We ran PBEsol on ZrSn3O8 [#121] (remark: doubtful: the cell and its end members may not have kept one structure) and found that its formation energy referenced to the P42/nmc phases of ZrO2 and SnO2 is -5.383 meV/atom.